At the r²SCAN level, rhombohedral TiV2C2 (R-3m, #166) shows a cell volume per atom of 10.6 Å^3/atom.
According to r2SCAN+SOC, trigonal Sc2HfN3 (P-3m1, #164) has a cell volume per atom of 11.4 Å^3/atom.
At the PET-OMAD-S (machine-learned potential) level, tetragonal Cs2Li4Br5Cl (I-42m, #121) shows a cell volume per atom of 28.1 Å^3/atom.
At the HSE level, tetragonal CaLaRu2Sn2 (P4mm, #99) shows a cell volume per atom of 24.4 Å^3/atom.
At the GGA-PBEsol level, Zn2Hg4Se5Te (P3m1) (+2% biaxial strain in the (10-10) plane) shows a cell volume per atom of 28.0 Å^3/atom.
At the HSE level, hexagonal LiSrP (P-6m2, #187) (-1.2% (11-20) biaxial strain) shows a cell volume per atom of 21.9 Å^3/atom.
At the GGA-PBEsol level, AlScGa (P63/mmc) shows a cell volume per atom of 17.6 Å^3/atom.
According to PET-MAD-S 1.6 (machine-learned potential), monoclinic CsRbAu2Br2F4 (Cm, #8) has a cell volume per atom of 26.9 Å^3/atom.